Calculated properties

When Ti₂Pt in I4/mmm is calculated with EV93, the DOS within ~0.4 eV of EF is 0.709 states/eV per atom.